ScIrAu2 in No. 123 by r²SCAN → (ρλ)_max (worst transport axis) 55.9 ×10⁻¹⁶ Ω m²
Ag8AuZn2 in No. 12 by r²SCAN → (ρλ)_max (worst transport axis) 11.5 ×10⁻¹⁶ Ω m²
TiPd14Cu in P4/mmm by r²SCAN → (ρλ)_max (worst transport axis) 12.2 ×10⁻¹⁶ Ω m²
Mg2Pd3Au3 in No. 47 by r²SCAN → (ρλ)_max (worst transport axis) 20.8 ×10⁻¹⁶ Ω m²
LaCo2Ru in No. 160 by r²SCAN → (ρλ)_max (worst transport axis) 90.9 ×10⁻¹⁶ Ω m²
MnNiPtAl in I-4m2 by r²SCAN → (ρλ)_max (worst transport axis) 15.7 ×10⁻¹⁶ Ω m², spin polarisation of the current 47 %
Mg2Ni2Sn in C2/c by r²SCAN → (ρλ)_max (worst transport axis) 17.5 ×10⁻¹⁶ Ω m²
Mg2TaAlB8 in No. 191 by r²SCAN → (ρλ)_max (worst transport axis) 42.9 ×10⁻¹⁶ Ω m²